Crystal & Space group & Functional & Enthalpy of formation [eV per atom] \\
\hline
rhombohedral YHfN$_{2}$ & R-3m & optB88-vdW & -2.14 \\
hexagonal YNi$_{2}$Zn$_{3}$ & P6/mmm & HSE06 hybrid DFT & -0.39 \\